DFT results

PtSi in I4/mcm, (110) surface, 11.6 Å film; AM05; work function: 4.1 eV [experimental value: PtSi (Pnma): work function = 4.97 eV]
Ge2 Ni1 Sr1(100) surface in Cmmm, 4.1 Å thick film; HSE (remark: doubtful: the cells may differ in a second way, such as a distortion that only some of them made, so their differences needn't come from the stated change); work function: 3.3 eV
Ba1 Bi1 In3(100) surface in I4mm, 4.9 Å thick film; r²SCAN (remark: doubtful: the cells may differ in a second way, such as a distortion that only some of them made, so their differences needn't come from the stated change); work function: 3.4 eV
Ca1 Rh2 Si2(100) surface in I4/mmm, 8.1 Å thick film; HSE; work function: 4.2 eV
B1 Nb4 Si1(101) surface in P4/mcc, 3.8 Å thick film; r²SCAN; work function: 3.7 eV
MgTi2Mo in P4/mmm, (110) surface, 6.8 Å film; optPBE-vdW; work function: 4.3 eV
Nb1 Rh1(010) surface in P2_1/m, 6.8 Å thick film; HSE; work function: 4.6 eV
Fe1 Pt4 Zn1(110) surface in P4/mmm, 7.7 Å thick film; HSE; work function: 5.0 eV
Al1 O1 Ti3(110) surface in Cmcm, 8.7 Å thick film; r2SCAN+D3(BJ); work function: 3.5 eV
Sc6Sn2Si in P-62m, (10-10) surface, 19.9 Å film; SOGGA; work function: 3.6 eV
C1 Ge1 Ti3(110) surface in Cmcm, 6.0 Å thick film; GGA-PBEsol; work function: 3.4 eV
Sc3HfC2Sb2 in P3m1, (11-20) surface, 8.4 Å film; N12; work function: 3.3 eV